Calculated properties

Task: estimate the r²SCAN result for LiPt2AlO6 (R3, #146).
Answer: net magnetic moment μ 0.0 μB per atom

Task: estimate the r²SCAN result for HfTa5Ni6Al6 (Cm, #8) (remark: the magnetic order is undecided).
Answer: net magnetic moment μ 0.2 μB per atom